| Formula | System | Method | Remark | Desorption energy of the volatile etch product [eV] |
|---|---|---|---|---|
| α-AlF3(11-20) slab | reaction Al* + 3 F* → Al vacancy + AlF3(g) at a top Al atom (originally bonded to 5 F), 1.39 nm² slab cell | HSE06-D3(BJ)//r2SCAN+rVV10 | not checked against measurements | 3.91 |
| am-Al2O3 with 7.2 F per nm² of surface | reaction Al(CH3)2* + F* → Al vacancy + AlF(CH3)2(g) at a top Al atom (originally bonded to 2 O and 2 F), 1.11 nm² slab cell | rev-vdW-DF2//r2SCAN+rVV10 | not checked against measurements; a state may be metastable; one patch of a glass that a learned potential made; the surface is metastable, as it has a lower form | 2.32 |